| crystal | system | functional | remark | result |
|---|---|---|---|---|
| an isolated pair of neutral Tc and La atoms | lowest electronic state found, relative to the separate atoms | scalar-relativistic MP2 | not checked against measurements; less sure, as one determinant describes the pair poorly | interatomic potential energy U(r) at r = 0.8 Å 650.4 eV |
| an isolated pair of neutral Sb and Pb atoms | lowest electronic state found, relative to the separate atoms | scalar-relativistic ωB97M-V | not checked against measurements | interatomic potential energy U(r) at r = 0.4 Å 8992.1 eV; interatomic potential energy U(r) at r = 0.45 Å 6317.1 eV; interatomic potential energy U(r) at r = 0.5 Å 4597.2 eV; interatomic potential energy U(r) at r = 0.6 Å 2597.0 eV; interatomic potential energy U(r) at r = 0.7 Å 1513.6 eV; interatomic potential energy U(r) at r = 0.8 Å 917.9 eV |